[r²SCAN on HSE06 geometries] GaP (gallium phosphide), V_{Ga}-Te_{P} pair, charge -1, spin 1/2, about Cs symmetry, nucleus: Ga with 4 P at 2.33 to 2.39 Å, 5.88 Å from the atom with the most spin, mean of 2 alike: N↑ − N↓ in the atom's Voronoi cell = 0.010 electrons
[DD-PBE0 on HSE06 geometries] 3C-SiC (F-43m), Mo on Si's site, 3C polytype, charge 0, spin 1, about Td symmetry, nucleus: Si with 4 C at 1.88 to 1.89 Å, 5.34 Å from the atom with the most spin, mean of 12 alike: N↑ − N↓ in the atom's Voronoi cell = 0.001 electrons
[HSE06] monoclinic zirconia (P21/c, #14), Ti_{Zr}-C_{O} pair, charge +1, spin 1/2, on the O site with 3 Zr at a mean 2.09 Å, about C1 symmetry, nucleus: Zr with 6 O at 2.04 to 2.28 Å and 1 C at 2.39 Å, 2.39 Å from the atom with the most spin (remark: this charge is never the stable one): N↑ − N↓ in the atom's Voronoi cell = 0.015 electrons, local s-channel spin population (PAW-sphere projection) = 0.002 electrons, N_p↑ − N_p↓ in the atom's PAW sphere = 0.001 electrons, atomic d spin population ρ_d (PAW sphere) = 0.005 electrons, atomic f spin population ρ_f (PAW sphere) = 0.001 electrons
[r²SCAN on HSE06 geometries] Si (silicon), Mn_{i}-Ga_{Si} pair, charge 0, spin 2, about Cs symmetry, nucleus: Si with 4 Si at 2.36 to 2.42 Å and 1 Mn at 2.74 Å, 2.74 Å from the atom with the most spin: N↑ − N↓ in the atom's Voronoi cell = 0.024 electrons
[DD-PBE0 on HSE06 geometries] GaAs (gallium arsenide), V_{As}-B_{Ga} pair, charge 0, spin 1/2, about Cs symmetry, nucleus: Ga with 4 As at 2.44 to 2.49 Å, 3.9 Å from the atom with the most spin, mean of 2 alike (remark: this charge is never the stable one): N↑ − N↓ in the atom's Voronoi cell = 0.007 electrons
[PBEsol on HSE06 geometries] zinc-blende SiGe (F-43m, #216), V_{Si}-Sn_{Ge} pair, an ordered alloy, charge +1, spin 1/2, about Cs symmetry, nucleus: Si with 4 Ge at 2.39 to 2.40 Å, 2.4 Å from the atom with the most spin, mean of 2 alike (remark: sensitive to the k-mesh): N↑ − N↓ in the atom's Voronoi cell = 0.033 electrons
[HSE06] α-alumina (R-3c, #167), Zr_{Al}-Mg_{Al} pair, charge +1, spin 1/2, about C1 symmetry, nucleus: Al with 6 O at 1.85 to 1.95 Å, 3.28 Å from the atom with the most spin: N↑ − N↓ in the atom's Voronoi cell = -0.001 electrons, local s-channel spin population (PAW-sphere projection) = -0.001 electrons, N_p↑ − N_p↓ in the atom's PAW sphere = -0.001 electrons
[HSE06] ferroelectric orthorhombic hafnium oxide, Ti_{Hf}-C_{O} pair, charge -1, spin 1/2, on the O site with 3 Hf at a mean 2.10 Å, about C1 symmetry, nucleus: Ti with 1 C at 1.89 Å and 6 O at 2.07 to 2.38 Å, part of the defect, 1.89 Å from the atom with the most spin (remark: this charge is never the stable one; the electron may be partly the host's own): N↑ − N↓ in the atom's Voronoi cell = 0.098 electrons, local s-channel spin population (PAW-sphere projection) = 0.001 electrons, N_p↑ − N_p↓ in the atom's PAW sphere = 0.003 electrons, atomic d spin population ρ_d (PAW sphere) = 0.089 electrons
[HSE06] hexagonal lanthanum oxide, Zr_{La}-N_{O} pair, charge +3, spin 1/2, on the O site with 4 La at a mean 2.39 Å, about C1 symmetry, nucleus: La with 7 O at 2.31 to 2.94 Å and 1 N at 2.70 Å, 2.7 Å from the atom with the most spin: N↑ − N↓ in the atom's Voronoi cell = 0.021 electrons, local s-channel spin population (PAW-sphere projection) = 0.001 electrons, N_p↑ − N_p↓ in the atom's PAW sphere = 0.005 electrons, atomic d spin population ρ_d (PAW sphere) = 0.006 electrons, atomic f spin population ρ_f (PAW sphere) = 0.004 electrons
[r²SCAN on HSE06 geometries] bixbyite indium oxide (Ia-3, #206), Ag_{In}, charge +1, spin 1/2, on the In site with 6 O at a mean 2.18 Å, about Ci symmetry, nucleus: In with 6 O at 2.12 to 2.26 Å, 3.37 Å from the atom with the most spin, mean of 2 alike: N↑ − N↓ in the atom's Voronoi cell = -0.002 electrons
[r²SCAN on HSE06 geometries] β-silicon nitride (P63/m, #176), Cd_{Si}, charge -1, spin 1/2, about Cs symmetry, nucleus: Si with 4 N at 1.73 to 1.74 Å, 3.3 Å from the atom with the most spin, mean of 2 alike: N↑ − N↓ in the atom's Voronoi cell = -0.001 electrons
[DD-PBE0 on HSE06 geometries] rutile tin dioxide (P42/mnm, #136), In_{Sn}, charge +1, spin 1, about C2v symmetry, nucleus: Sn with 6 O at 2.01 to 2.18 Å, 2.18 Å from the atom with the most spin, mean of 2 alike: N↑ − N↓ in the atom's Voronoi cell = -0.006 electrons
[PBEsol on HSE06 geometries] Ge (germanium), Mn_{i}, at the measured lattice, charge +1, spin 2, about C3v symmetry, nucleus: Ge with 4 Ge at 2.44 to 2.45 Å, 6.32 Å from the atom with the most spin, mean of 6 alike: N↑ − N↓ in the atom's Voronoi cell = -0.002 electrons
[DD-PBE0 on HSE06 geometries] alpha-quartz SiO2 (P3221), P on Si's site next to S on O's site, charge 0, spin 1/2, about C1 symmetry, nucleus: P with 3 O at 1.59 to 1.63 Å and 1 S at 2.23 Å, part of the defect and with the most spin (remark: this charge is never the stable one): N↑ − N↓ in the atom's Voronoi cell = 0.404 electrons
[HSE06] cubic yttrium oxide, O_{i}-Ge_{Y} pair, charge +2, spin 1/2, on the Y site with 6 O at a mean 2.28 Å, about C1 symmetry, nucleus: Y with 7 O at 2.23 to 2.54 Å, 2.26 Å from the atom with the most spin: N↑ − N↓ in the atom's Voronoi cell = -0.011 electrons, local s-channel spin population (PAW-sphere projection) = -0.001 electrons, N_p↑ − N_p↓ in the atom's PAW sphere = -0.006 electrons, atomic d spin population ρ_d (PAW sphere) = -0.013 electrons, atomic f spin population ρ_f (PAW sphere) = -0.001 electrons
[DD-PBE0 on HSE06 geometries] GaN (gallium nitride), O_{N}-Fe_{Ga} pair, charge +1, spin 5/2, about Cs symmetry, nucleus: Fe with 3 N at 1.94 Å and 1 O at 2.03 Å, part of the defect and with the most spin: N↑ − N↓ in the atom's Voronoi cell = 4.081 electrons
[DD-PBE0 on HSE06 geometries] zircon-type hafnium silicate, V_{O}-F_{O} pair, charge -2, spin 1/2, about Cs symmetry, nucleus: Hf with 6 O at 2.09 to 2.33 Å and 1 F at 2.23 Å, 3.4 Å from the atom with the most spin: N↑ − N↓ in the atom's Voronoi cell = 0.022 electrons
[PBEsol on HSE06 geometries] AlN (aluminum nitride), Li_{Al}-Ge_{Al} pair, charge +1, spin 1, about C1 symmetry, nucleus: Al with 4 N at 1.86 to 1.89 Å, 1.89 Å from the atom with the most spin (remark: the ground state is unsure): N↑ − N↓ in the atom's Voronoi cell = 0.000 electrons
[PBEsol on HSE06 geometries] HfZrO4 (HZO) (Pc, #7), Co_{Hf}, polar orthorhombic phase, Hf and Zr in alternate (001) planes, charge -3, spin 1, about C1 symmetry, nucleus: Zr with 7 O at 1.97 to 2.29 Å, 3.15 Å from the atom with the most spin: N↑ − N↓ in the atom's Voronoi cell = -0.041 electrons